r²SCAN run on A-type La2O3, Al incorporated on the La sublattice adjacent to Hf incorporated on the La sublattice, charge +1, C1 but nearly Cs symmetry, local vibrational mode: the 2nd highest of 5, mainly a stretch of O-Al (remark: its lab check passed, but had no case like this) finished: harmonic vibrational frequency = 695 1/cm, harmonic frequency ω with an O atom 1.78 Å away from the defect's Al labeled as ¹⁸O instead of ¹⁶O = 675 1/cm
r2SCAN+rVV10 run on clean (110) surface of copper, surface Cu atom (bonded to 7 Cu, and to N of the adsorbate; 0.1 Å above the adsorbate-free surface's top heavy atom; one of 4 alike) beside the adsorbed product of the step N2H4 → NH2* + NH2* (N2H4 dissociates at its N-N bond), adsorption density 0.93 nm⁻² (remark: the product may have lower forms) finished: length of the shortest copper–copper bond = 2.50 Å, largest bond length d(Cu–Cu) = 2.57 Å, substrate–adsorbate bond distance d(Cu–N) = 1.94 Å
PBE0-D3(BJ)//ωB97X-D3(BJ) run on the reactant complex of the gas-phase oxygen transfer Ir(C2H4)(acac) + N2O → IrO(C2H4)(acac) + N2, singlet; acac: acetylacetonate (remark: not checked against measurements; strong spin-orbit coupling is left out) finished: H_rel (298 K, separated reactants as zero) = -149.8 kJ/mol
optB86b-vdW on r2SCAN geometries run on HfC (space group Fm-3m, No. 225), vacancy-mediated migration of Fe, substitutional on the Hf site, paired with V_Hf (remark: not checked against measurements; a lower path may be missing; activation energies built on it missed their lab check) finished: barrier to long-range 3D migration = 4.09 eV, highest transition-state energy among the impurity hops, referenced to the ground-state impurity–vacancy complex = 3.95 eV
r2SCAN+rVV10 run on 5-coordinate surface site on α-AlF3(01-12), reaction Al* + 3 F* + 2 iPrOH(g) → Al vacancy + AlF(OiPr)2(g) + 2 HF(g) at a top Al atom (originally bonded to 5 F), 1.92 nm^2 surface supercell (remark: this method missed its lab check on which materials etch) finished: ΔE_rxn per atom removed (overall reaction) = 6.65 eV
HSE06 ΔSCF on r2SCAN geometries run on amorphous In-Zn oxide (In:Zn = 2:1), In atom (neighbours O at 2.03, 2.06, 2.09 and 2.10 Å; nearest metal Zn at 2.94 Å; 3.07 Å from the defect) at interstitial H (charge +1; as a hydroxyl; nearest metals In at 2.6 Å, In at 2.7 Å, In at 3.0 Å, In at 3.1 Å and In at 3.1 Å) (remark: not checked against measurements; a learned potential made the glass; includes a lasting rearrangement of the glass; without the cell's charged background, about 0.2 eV higher per unit of positive charge) finished: XPS chemical shift ΔE_b of the In 3d level relative to its mean in the defect-free film = 0.00 eV
r2SCAN on r2SCAN+rVV10 geometries run on hydroxylated anatase TiO2(001) surface (4.7 terminal OH/nm²), surface Ti atom (bonded to 5 O, and to Cl of the adsorbate; 1.6 Å below the adsorbate-free surface's top heavy atom; one of 2 alike) beside intact adsorbed SiCl4, adsorption density 0.78 nm⁻² (remark: the real surface's full reconstruction is left out) finished: Bader atomic charge q(Ti) in the electronic ground state = 2.29 e, Bader charge of Ti with the core hole (hole charge included) = 2.07 e, peak-to-peak variation of the initial-state titanium 2p3/2 shift among like atoms = 0.31 eV
CCSD(T)//ωB97X-D3(BJ) run on gas-phase proton-transfer reaction MoHCl3 + H2 → MoH2Cl2 + HCl (remark: the same calculation in ωB97M-V missed its lab check on activation energies; the saddle lies below the separated products; its basis overbinds saddles with such heavy atoms, so the barrier is probably too low) finished: enthalpy of activation at 298 K (triplet pathway, from separated reactants) = 130.7 kJ/mol